Q: What does r2SCAN+U give for manganese(III) arsenate (space group Pnma, No. 62)?
A: The average Bader volume of Mn is 8.5 Å3, the average Bader volume of As is 7.5 Å3 and the average Bader volume of O is 14.8 Å3.

Task: estimate the DFT-r2SCAN result for YScNi2Bi2 (space group Pm, No. 6).
Answer: average Bader volume of Y 15.8 Å3, average Bader volume of Sc 12.1 Å3, average Bader volume of Ni 17.9 Å3 and average Bader volume of Bi 31.7 Å3

Task: estimate the DFT-r2SCAN result for HfMnAu4 (space group P4/mmm, No. 123).
Answer: average Bader volume of Hf 12.7 Å3, average Bader volume of Mn 11.3 Å3 and average Bader volume of Au 20.5 Å3

Task: estimate the DFT-r2SCAN result for Zr2Cu2In (space group Cmmm, No. 65).
Answer: average Bader volume of Zr 16.0 Å3, average Bader volume of Cu 16.6 Å3 and average Bader volume of In 25.4 Å3